Calculated properties

When ZrV2C2 [R-3m, #166] is calculated with r2SCAN+SOC, the volume is 11.8 Å³ per atom.
When ZnAgAl2 [P4/mmm] is calculated with SCAN (remark: doubtful), the mean Fermi velocity is 11.14 10⁵ m/s.
We ran HSE06 on Cr2Co [Fd-3m, #227] ((111) plane strained biaxially by -1.5%) and found that its volume is 10.8 Å³ per atom.
When Ni2AlSi2 [P-3m1, #164] is calculated with PBEsol (remark: without LO-TO splitting), the highest zone-center phonon frequency is 411 cm⁻¹.